{"formula": "InAuTi2", "sg": "P4/mmm", "xc": "r²SCAN", "bare plasma frequency ωpl [eV]": 4.71, "√⟨v_F²⟩ [×10⁵ m/s]": 5.30, "product of resistivity and mean free path [×10⁻¹⁶ Ω m²]": 13.1, "smallest principal plasma frequency [eV]": 3.61, "max. plasma freq. [eV]": 5.17, "product of resistivity and electron mean free path along the most favourable axis [×10⁻¹⁶ Ω m²]": 11.3}